Simulation summary

formula & system & method & remark & result \\
\hline
clean Ru(0001) & reaction HfCp(NMe2)3 → C11H22HfN3* + H* (by C-H scission; HfCp(NMe2)3 = (cyclopentadienyl)tris(dimethylamido)hafnium) at a full inhibitor layer of ethanethiol (bound by EtSH → C2H5S* + ½ H2; 6.3 per nm²), 1.57 nm² surface unit cell & r²SCAN+rVV10 & not checked against measurements; an unconfirmed saddle & transition-state energy relative to the separated reactants 2.08 eV; E$_{TS}$ − E$_{IS}$, with the adsorbed state as initial state (IS) 2.81 eV; ΔE$_{TS}$ = E$_{TS}$(with inhibitor) − E$_{TS}$(without inhibitor), best site on each surface 5.14 eV \\
carbon-doped oxide (SiCOH) with one CH3 per Si (amorphous Si$_{22}$C$_{22}$O$_{33}$H$_{66}$ model) & reaction Si-CH3 + HCl → Si-Cl + CH4 of one molecule with one Si-CH3 bond, for one 1.85 Å Si–C bond selected for low transition-state energy, attacked Si coordinated by 2 O and 2 C, leaving C by 3 H and 1 Si, at 111°, 111° and 113° to the breaking bond & r²SCAN on r²SCAN+rVV10 geometries & barely checked against measurements; the glass is a bond-switching model; probably about 0.2 eV too low, to judge by coupled cluster on molecules & E$_{TS}$ (vs. free gas + empty glass) 1.40 eV; E$_{TS}$ − E(lowest state of the molecule beside the bond) 1.52 eV \\
NH$_{2}$/NH-terminated amorphous Si$_{3}$N$_{4}$ (4.3 NH$_{2}$/nm², 4.3 NH/nm²) & reaction [C2H2O2]H* + RuO4 → [C2H2O2]ORuO2(OH)* at a full inhibitor layer of acetic acid (bound by AcOH + NH2* → C2H3O2* + NH3; 4.3 per nm²), less one molecule per cell,, 1.16 nm² surface unit cell & HSE06-D3(BJ)//r²SCAN+rVV10 & not checked against measurements; its edge-sharing tetrahedra may be unusually reactive; its electronic state is in doubt; one patch of a glass that a learned potential made; the slab has a lower form & transition-state energy relative to the separated reactants 0.68 eV; E$_{TS}$ − E$_{IS}$, with the adsorbed state as initial state (IS) 1.30 eV \\
hydrogenated amorphous silicon, with 10% H (modelled as H12Si108) & reaction Si-Si + NH3 → Si-NH2 + H-Si of one molecule with one Si-Si bond, at one 2.48 Å bond picked for a low transition state, with the attacked Si bonded to 1 H and 3 Si, and the leaving Si to 4 Si at angles of 101°, 118° and 126° to the bond & r²SCAN+rVV10 & barely checked against measurements; a learned potential made the glass; some cells of the glass have a lower form; probably about 0.2 eV too low, to judge by coupled cluster on molecules; the highest of 2 saddles & E$_{TS}$ (vs. free gas + empty glass) 0.31 eV \\
Cl-covered Si(001)-2×1 & reaction SiH2(g) + Cl* → SiH2Cl* (insertion in a surface bond) at a surface Ge atom next to Si, surface cell area 2.36 nm² & rev-vdW-DF2//r²SCAN+rVV10 & not checked against measurements; a higher saddle may lie on the way; a lower path may exist; a structure isn't fully relaxed & transition-state energy relative to the separated reactants -0.75 eV \\
hydroxylated m-ZrO$_{2}$($\bar{1}$11) slab carrying 4.5 bridging OH per nm² & reaction O-H* + Ru(tmm)(CO)3 → O-Ru(CO)3(tmm·H)* (Ru(tmm)(CO)3 = tricarbonyl(trimethylenemethane)ruthenium) at a full inhibitor layer of butylphosphonic acid (bound by BuPO3H2 + OH* → PC4H10O3* + H2O; 4.5 per nm²), less one molecule per cell,, 1.33 nm² surface unit cell & r²SCAN+rVV10 & not checked against measurements; a higher saddle may lie on the way; from a constrained structure, not a true saddle; the reference layer relaxed to a lower form; the true top may be higher & transition-state energy relative to the separated reactants 2.55 eV; E$_{TS}$ − E$_{IS}$, with the adsorbed state as initial state (IS) 3.14 eV; ΔE$_{TS}$ = E$_{TS}$(with inhibitor) − E$_{TS}$(without inhibitor), best site on each surface 2.32 eV \\
H-passivated Si(100)-2×1 with each dimer atom bonded to one H & reaction [C4H9O3P]H* + MoCl5 → [C4H9O3P]MoCl4* + HCl at a full inhibitor layer of butylphosphonic acid (bound by BuPO3H2 + H* → PC4H10O3* + H2; 5.1 per nm²), 1.18 nm² surface unit cell & optB88-vdW//r²SCAN+rVV10 & not checked against measurements; from a constrained structure, not a true saddle; its electronic state is in doubt; the true top may be higher & transition-state energy relative to the separated reactants 1.86 eV; E$_{TS}$ − E$_{IS}$, with the adsorbed state as initial state (IS) 2.67 eV \\
amorphous HfO2 with 6.7 OH per nm² & reaction O-H* + HfCp(NMe2)3 → O-Hf(C5H5)(NMe2)2* + HNMe2 (HfCp(NMe2)3 = (cyclopentadienyl)tris(dimethylamido)hafnium) at a full inhibitor layer of butylamine (bound by BuNH2 + OH* → C4H10N* + H2O; 4.2 per nm²), less one molecule per cell,, 1.19 nm² cell & optB88-vdW//r²SCAN+rVV10 & not checked against measurements; a surface atom is drawn up, over an unknown barrier; one patch of a glass that a learned potential made; the top may be a constrained point on the way into the layer & transition-state energy relative to the separated reactants 0.21 eV; ΔE$_{TS}$ = E$_{TS}$(with inhibitor) − E$_{TS}$(without inhibitor), best site on each surface 1.95 eV \\
clean Mo(110) & reaction Mo(NtBu)2(NMe2)2 → Mo(NtBu)(NMe2)2* + NtBu* (Mo(NtBu)2(NMe2)2 = bis(tert-butylimido)bis(dimethylamido)molybdenum) at a full inhibitor layer of ethanol (bound by EtOH → C2H5O* + ½ H2; 5.9 per nm²), less one molecule per cell,, 1.54 nm² surface unit cell & r²SCAN+rVV10 & not checked against measurements; a higher saddle may lie on the way; a lower path may exist; from a constrained structure, not a true saddle; the reference layer relaxed to a lower form & transition-state energy relative to the separated reactants 3.33 eV; E$_{TS}$ − E$_{IS}$, with the adsorbed state as initial state (IS) 4.10 eV; ΔE$_{TS}$ = E$_{TS}$(with inhibitor) − E$_{TS}$(without inhibitor), best site on each surface 8.16 eV \\
amorphous SiBCN with 8% H (modelled as Si28B24N54C8H10) & reaction B-C + NH3 → B-NH2 + H-C of one molecule with one B-C bond, at one 1.64 Å bond picked for a low transition state and for a low product, with the attacked B bonded to 1 N and 2 C, and the leaving C to 2 B and 2 Si at angles of 91°, 117° and 121° to the bond & PBE0-D3(BJ) on r²SCAN+rVV10 geometries & barely checked against measurements; the glass is a bond-switching model; this glass's gap and easiest reactions may be those of defects; probably about 0.2 eV too low, to judge by coupled cluster on molecules & E$_{TS}$ (vs. free gas + empty glass) -0.36 eV; E$_{TS}$ − E(lowest state of the molecule beside the bond) 1.13 eV \\
bare Cu(111) & reaction [C8H20NSi]* + HfCp(NMe2)3 → NMe2* + [C8H20NSi]Hf(C5H5)(NMe2)2* (HfCp(NMe2)3 = (cyclopentadienyl)tris(dimethylamido)hafnium) at a full inhibitor layer of butyl(dimethylamino)dimethylsilane (bound by SiMe2(nBu)(NMe2) → SiC8H20N* + ½ H2; 1.3 per nm²), less one molecule per cell,, 1.48 nm² cell & r²SCAN+rVV10 & not checked against measurements; from a constrained structure, not a true saddle & transition-state energy relative to the separated reactants 1.52 eV; E$_{TS}$ − E$_{IS}$, with the adsorbed state as initial state (IS) 2.79 eV \\
clean W(110) & reaction HfCp(NMe2)3 → Hf(C5H5)(NMe2)2* + NMe2* (HfCp(NMe2)3 = (cyclopentadienyl)tris(dimethylamido)hafnium) at a full inhibitor layer of octylphosphonic acid (bound by OctPO3H2 → PC8H18O3* + ½ H2; 5.4 per nm²), less one molecule per cell,, 1.48 nm² surface unit cell & rev-vdW-DF2//r²SCAN+rVV10 & not checked against measurements; a surface atom is drawn up, over an unknown barrier; from a constrained structure, not a true saddle; the inhibitors move aside, over an unknown barrier; the reference layer relaxed to a lower form & transition-state energy relative to the separated reactants 8.95 eV; E$_{TS}$ − E$_{IS}$, with the adsorbed state as initial state (IS) 9.57 eV; ΔE$_{TS}$ = E$_{TS}$(with inhibitor) − E$_{TS}$(without inhibitor), best site on each surface 11.33 eV \\
clean Si(001)-2×1 & reaction AsH3(g) → AsH2* + H* (dissociative adsorption; AsH2 goes to the Ga atom and H to the Si atom) at the two atoms of one dimer (bare Si and bare Ga), 2.36 nm² cell & HSE06-D3(BJ)//r²SCAN+rVV10 & r2SCAN+rVV10 missed its lab check on barriers; a lower path may exist & transition-state energy relative to the separated reactants -0.03 eV; backward reaction barrier 1.78 eV \\
Al$_{3}$O$_{3}$N in non-crystalline form & reaction Al-O + H2O → Al-OH + H-O of one molecule with one Al-O bond, cleavage of one 1.85 Å bond selected for a low-lying TS, attacked Al coordinated to 4 O and 1 N, departing O to 3 Al at 132° and 139° relative to the cleaved bond & r²SCAN on r²SCAN+rVV10 geometries & barely checked against measurements; a learned potential made the glass; other bonds change too; probably about 0.2 eV too low, to judge by coupled cluster on molecules; the search is unsure in glasses with a metal; a higher saddle may lie on the way & E$_{TS}$ (vs. free gas + empty glass) 0.27 eV \\
amorphous SiO2 with 4.1 OH per nm² & reaction [CH3O3S]* + MoCl5 → Cl* + [CH3O3S]MoCl4 at a full inhibitor layer of methanesulfonic acid (bound by MeSO3H + OH* → CH3SO3* + H2O; 3.4 per nm²), 1.45 nm² cell & r²SCAN+rVV10 & not checked against measurements; a structure isn't fully relaxed; from a constrained structure, not a true saddle; one patch of a glass that a learned potential made; the slab has a lower form & transition-state energy relative to the separated reactants 0.39 eV; E$_{TS}$ − E$_{IS}$, with the adsorbed state as initial state (IS) 1.17 eV \\
TiN(100) (clean surface) & reaction Mo(cht)(CO)3 → C10H7MoO3* + H* (by C-H scission, with the H going to the surface's N; Mo(cht)(CO)3 = tricarbonyl(cycloheptatriene)molybdenum), 1.16 nm² surface unit cell & optB88-vdW//r²SCAN+rVV10 & r2SCAN+rVV10 missed its lab check on barriers & transition-state energy relative to the separated reactants -0.22 eV \\
Si$_{2}$N$_{2}$O in non-crystalline form & reaction Si-N + NH3 → Si-NH2 + H-N of one molecule with one Si-N bond, lowest obtained in a survey of bonds of the same type & r²SCAN+rVV10 & barely checked against measurements; a learned potential made the glass; probably about 0.2 eV too low, to judge by coupled cluster on molecules & E$_{TS}$ (vs. free gas + empty glass) 0.04 eV \\
bare NiAl(110) & reaction MoO2Cl2 → MoO2Cl* + Cl*, 0.92 nm² cell & optB88-vdW//r²SCAN+rVV10 & r2SCAN+rVV10 missed its lab check on barriers; a higher saddle may lie on the way & transition-state energy relative to the separated reactants -2.31 eV \\
GeO$_{2}$ in non-crystalline form & reaction Ge-O + H2O → Ge-OH + H-O of one molecule with one Ge-O bond, on average for 3 bonds taken as representative & r²SCAN on r²SCAN+rVV10 geometries & barely checked against measurements; a learned potential made the glass; probably about 0.2 eV too low, to judge by coupled cluster on molecules; at some sites the attacked bond doesn't fully break & E$_{TS}$ (vs. free gas + empty glass) 0.92 eV \\
non-crystalline Al$_{2}$O$_{3}$ with 7.2 surface OH groups per square nanometer & reaction Mo(CO)6 → Mo(CO)5* + CO at a full inhibitor layer of benzenethiol (bound by PhSH + OH* → C6H5S* + H2O; 2.7 per nm²), less one molecule per cell,, 1.11 nm² surface unit cell & HSE06-D3(BJ)//r²SCAN+rVV10 & not checked against measurements; one patch of a glass that a learned potential made; the slab has a lower form & transition-state energy relative to the separated reactants 0.88 eV; E$_{TS}$ − E$_{IS}$, with the adsorbed state as initial state (IS) 1.60 eV; adsorbed-product state energy with respect to the isolated reactants 0.56 eV; net reaction energy with reactants and products at infinite separation 0.57 eV \\
Cu$_{2}$O(100) with bridging OH at an areal density of 5.6/nm², standing in for copper's native oxide & reaction O-H* + Ru(tmm)(CO)3 → O-Ru(CO)3(tmm·H)* (Ru(tmm)(CO)3 = tricarbonyl(trimethylenemethane)ruthenium) at a full inhibitor layer of (dimethylamino)trimethylsilane (bound by SiMe3(NMe2) + H* → SiC3H9* + C2H7N; 2.8 per nm²), less one molecule per cell,, 1.43 nm² surface unit cell & optB88-vdW//r²SCAN+rVV10 & not checked against measurements & transition-state energy relative to the separated reactants 0.46 eV; E$_{TS}$ − E$_{IS}$, with the adsorbed state as initial state (IS) 1.36 eV; ΔE$_{TS}$ = E$_{TS}$(with inhibitor) − E$_{TS}$(without inhibitor), best site on each surface 0.29 eV; adsorbed-product state energy with respect to the isolated reactants -0.04 eV \\
porous OSG (SiCOH) network of composition Si$_{27}$C$_{18}$O$_{45}$H$_{54}$ with three Si atoms for every two methyl groups & reaction Si-O + HF → Si-F + H-O of one molecule with one Si-O bond, representative scissile bond of 1.62 Å, attacked Si center bearing 3 O and 1 C, departing O 2-fold coordinated by Si with a bond angle of 139° & PBE0-D3(BJ) on r²SCAN+rVV10 geometries & barely checked against measurements; the glass is a bond-switching model; probably about 0.2 eV too low, to judge by coupled cluster on molecules; the highest of 2 saddles & E$_{TS}$ (vs. free gas + empty glass) 1.05 eV; E$_{TS}$ − E(lowest state of the molecule beside the bond) 1.50 eV \\
amorphous Zn2SiO4 & reaction Si-O + H2O → Si-OH + H-O of one molecule with one Si-O bond, mean over 3 typical bonds & rev-vdW-DF2 on r²SCAN+rVV10 geometries & barely checked against measurements; a learned potential made the glass; probably about 0.2 eV too low, to judge by coupled cluster on molecules; the search is unsure in glasses with a metal; at some sites the attacked bond doesn't fully break; at some sites it includes a lasting rearrangement of the glass & E$_{TS}$ (vs. free gas + empty glass) 1.36 eV \\
hydrogenated amorphous silicon carbide (a-SiC:H, 42 at.% H, Si$_{40}$C$_{44}$H$_{60}$ cell) & reaction Si-Si + HF → Si-F + H-Si of one molecule with one Si-Si bond, single representative site, bond length 2.4 Å, nearest neighbors 1 H, 1 C and 2 Si for the attacked Si and 3 C and 1 Si for the leaving Si, whose other bonds lie at 89°, 111° and 119° to the breaking bond & r²SCAN+rVV10 & barely checked against measurements; the glass is a bond-switching model; other bonds change too; probably about 0.2 eV too low, to judge by coupled cluster on molecules; the highest of 2 saddles & E$_{TS}$ (vs. free gas + empty glass) 1.51 eV; E$_{TS}$ − E(lowest state of the molecule beside the bond) 2.02 eV \\